PBEsol predicts that antipolar orthorhombic (Pbca) Hf0.5Zr0.5O2 with Ti on 6.25% of the cation sites (clamped to the polar phase's (111) plane at -3% biaxial strain, in its own lowest orientation, one quasi-random Hf15Zr15Ti2O64 cell) (remark: not checked against measurements) has a shortest pseudocubic lattice parameter of 4.949 Å, a second-longest pseudocubic lattice parameter of 4.987 Å and a largest of the three pseudocubic cell lengths of 5.162 Å. optB88-vdW//rev-vdW-DF2 predicts that the step NH₃* + I* → NH₂* + HI* on the Al-terminated γ-TiAl(110) surface (remark: the same calculation in rev-vdW-DF2 missed its lab check; a lower minimum lies just before the saddle; only an estimate, as no saddle converged) has an activation energy relative to the separately adsorbed reactants of 1.67 eV.